First-principles data

When rhombohedral LaSc$_{2}$MgCu$_{4}$ (space group No. 166) is calculated with DFT (r2SCAN), the mean Bader basin volume (La) is 24.4 Å³, the mean Bader basin volume (Sc) is 12.5 Å³, the mean Bader basin volume (Mg) is 6.2 Å³ and the mean Bader basin volume (Cu) is 24.3 Å³.
We ran r²SCAN+rVV10 on orthorhombic CsAgCu$_{2}$Br$_{4}$ (space group No. 23) and found that its mean Bader basin volume (Cs) is 36.3 Å³, its mean Bader basin volume (Ag) is 23.5 Å³, its mean Bader basin volume (Cu) is 18.6 Å³ and its mean Bader basin volume (Br) is 35.7 Å³.
We ran DFT (r2SCAN) on orthorhombic MgFe$_{3}$Rh$_{4}$ (space group No. 47) and found that its mean Bader basin volume (Mg) is 4.9 Å³, its mean Bader basin volume (Fe) is 10.5 Å³ and its mean Bader basin volume (Rh) is 18.2 Å³.
We ran DFT (r2SCAN) on orthorhombic Cu$_{6}$InGe (space group No. 25) and found that its mean Bader basin volume (Cu) is 12.2 Å³, its mean Bader basin volume (In) is 16.1 Å³ and its mean Bader basin volume (Ge) is 15.3 Å³.
We ran r²SCAN+rVV10 on Tl2CeAg2Te4 (space group No. 12) and found that its mean Bader basin volume (Tl) is 29.6 Å³, its mean Bader basin volume (Ag) is 21.2 Å³, its mean Bader basin volume (Ce) is 21.2 Å³ and its mean Bader basin volume (Te) is 37.4 Å³.
When tetragonal ordered Ba$_{0.5}$Sr$_{0.5}$Nb$_{2}$O$_{6}$ (space group No. 123) is calculated with DFT (r2SCAN), the mean Bader basin volume (Ba) is 20.6 Å³, the mean Bader basin volume (Sr) is 15.9 Å³, the mean Bader basin volume (Nb) is 8.9 Å³ and the mean Bader basin volume (O) is 14.5 Å³.
We ran r²SCAN+rVV10 on monoclinic Cs$_{2}$Mg$_{2}$Po$_{3}$ (space group No. 12) and found that its mean Bader basin volume (Cs) is 42.3 Å³, its mean Bader basin volume (Mg) is 8.1 Å³ and its mean Bader basin volume (Po) is 64.3 Å³.
We ran DFT (r2SCAN) on CrMn2Fe4 (space group P1) and found that its mean Bader basin volume (Cr) is 11.9 Å³, its mean Bader basin volume (Mn) is 12.3 Å³ and its mean Bader basin volume (Fe) is 12.6 Å³.
We ran DFT (r2SCAN) on SrPtCd (space group Pnma) and found that its mean Bader basin volume (Sr) is 19.0 Å³, its mean Bader basin volume (Pt) is 31.3 Å³ and its mean Bader basin volume (Cd) is 22.5 Å³.
When triclinic C$_{17}$H$_{9}$F$_{4}$N (space group No. 2) is calculated with r²SCAN+rVV10, the mean Bader basin volume (C) is 9.7 Å³, the mean Bader basin volume (H) is 6.5 Å³, the mean Bader basin volume (N) is 16.9 Å³ and the mean Bader basin volume (F) is 14.9 Å³.
We ran r²SCAN+U on Cs3MnF6 (space group I4/mmm) and found that its mean Bader basin volume (Cs) is 35.5 Å³, its mean Bader basin volume (Mn) is 7.5 Å³ and its mean Bader basin volume (F) is 16.4 Å³.
When Lu2PtSi (space group Amm2) is calculated with DFT (r2SCAN), the mean Bader basin volume (Lu) is 15.0 Å³, the mean Bader basin volume (Pt) is 28.5 Å³ and the mean Bader basin volume (Si) is 24.2 Å³.
We ran DFT (r2SCAN) on tetragonal CaPt$_{4}$Sn$_{2}$ (space group No. 136) and found that its mean Bader basin volume (Ca) is 14.0 Å³, its mean Bader basin volume (Pt) is 21.5 Å³ and its mean Bader basin volume (Sn) is 18.1 Å³.
When rhombohedral K$_{2}$AgYbCl$_{6}$ (space group No. 166) is calculated with r²SCAN+rVV10, the mean Bader basin volume (K) is 25.1 Å³, the mean Bader basin volume (Ag) is 17.4 Å³, the mean Bader basin volume (Yb) is 13.5 Å³ and the mean Bader basin volume (Cl) is 33.5 Å³.
We ran DFT (r2SCAN) on SrMg3SiN4 (space group I41/a) and found that its mean Bader basin volume (Sr) is 16.7 Å³, its mean Bader basin volume (Mg) is 5.2 Å³, its mean Bader basin volume (Si) is 3.5 Å³ and its mean Bader basin volume (N) is 19.1 Å³.
When monoclinic C$_{18}$H$_{12}$F$_{4}$N$_{2}$S$_{2}$ (space group No. 14) is calculated with r²SCAN+rVV10, the mean Bader basin volume (C) is 9.7 Å³, the mean Bader basin volume (H) is 6.4 Å³, the mean Bader basin volume (N) is 16.1 Å³, the mean Bader basin volume (S) is 25.5 Å³ and the mean Bader basin volume (F) is 14.7 Å³.
We ran DFT (r2SCAN) on TlLuSiS4 (space group P212121) and found that its mean Bader basin volume (Tl) is 32.8 Å³, its mean Bader basin volume (Lu) is 14.1 Å³, its mean Bader basin volume (Si) is 5.3 Å³ and its mean Bader basin volume (S) is 29.8 Å³.
We ran DFT (r2SCAN) on orthorhombic HfZr$_{2}$IrCu$_{2}$Al$_{3}$ (space group No. 38) and found that its mean Bader basin volume (Hf) is 15.0 Å³, its mean Bader basin volume (Zr) is 14.8 Å³, its mean Bader basin volume (Ir) is 33.2 Å³, its mean Bader basin volume (Cu) is 22.9 Å³ and its mean Bader basin volume (Al) is 9.0 Å³.
When tetragonal YVSn (space group No. 129) is calculated with DFT (r2SCAN), the mean Bader basin volume (Y) is 17.8 Å³, the mean Bader basin volume (V) is 16.4 Å³ and the mean Bader basin volume (Sn) is 35.9 Å³.
When orthorhombic Ca$_{3}$Ag$_{3}$In$_{8}$ (space group No. 71) is calculated with DFT (r2SCAN), the mean Bader basin volume (Ca) is 15.5 Å³, the mean Bader basin volume (Ag) is 22.4 Å³ and the mean Bader basin volume (In) is 28.3 Å³.
When monoclinic Mg$_{5}$P$_{8}$ (space group No. 12) is calculated with DFT (r2SCAN), the mean Bader basin volume (Mg) is 6.2 Å³ and the mean Bader basin volume (P) is 25.9 Å³.
When orthorhombic Sr$_{2}$WO$_{5}$ (space group No. 63) is calculated with DFT (r2SCAN), the mean Bader basin volume (Sr) is 19.0 Å³, the mean Bader basin volume (W) is 8.8 Å³ and the mean Bader basin volume (O) is 16.9 Å³.
We ran DFT (r2SCAN) on orthorhombic TiNbNi (space group No. 46) and found that its mean Bader basin volume (Ti) is 11.3 Å³, its mean Bader basin volume (Nb) is 18.3 Å³ and its mean Bader basin volume (Ni) is 15.5 Å³.
When monoclinic LiTl(NO$_{3}$)$_{2}$ (space group No. 15) is calculated with DFT (r2SCAN), the mean Bader basin volume (Li) is 3.4 Å³, the mean Bader basin volume (Tl) is 28.0 Å³, the mean Bader basin volume (N) is 5.6 Å³ and the mean Bader basin volume (O) is 14.8 Å³.